| Compound | Method | Remark | Result |
|---|---|---|---|
| Pd2As/GaN(0001) stack | r2SCAN meta-GGA | - | interface energy per unit area 0.91 J m-2 |
| Sr on ZnS(001) | r2SCAN meta-GGA | - | interface energy per unit area -4.12 J m-2 |
| Im-3m Li(110) on Pm-3m YZn(110) | r2SCAN+rVV10 | - | work of separation 1.50 J m-2; minimum atom–atom distance between film and substrate 2.78 Å; work function of the film minus that of the substrate -0.51 eV |
| P42/mnm TiO2(101)/P212121 BaSiO3(001) interface | r2SCAN+rVV10 with HSE06 band edges | - | barrier height for holes going from the film to the substrate 1.59 eV; barrier height for electrons going from the substrate to the film -1.49 eV |
| Pnma HfSi(001) on P63mc CdSe(11-20) | r2SCAN+rVV10 | this method failed a lab check: work of separation | work of separation 1.14 J m-2 |
| Ca-terminated orthorhombic perovskite-structured CaTiO3(010) with a NiAl(110) overlayer | r2SCAN+rVV10 | this method failed a lab check: a work of adhesion's change between two substrates | work of separation 1.14 J m-2; work of adhesion Wad (at most 2γ_metal) 1.14 J m-2; contact angle 116 ° |
| Pm-3m HoRh(111) on P63/mmc MoS2(0001) | r2SCAN+rVV10 | - | minimum atom–atom distance between film and substrate 2.30 Å; interfacial dipole shift -0.72 eV |
| Fm-3m Co2FeAl(110) on P43212 Cu2S(100) | r2SCAN+rVV10 | this method failed a lab check: work of separation | work of separation 2.08 J m-2 |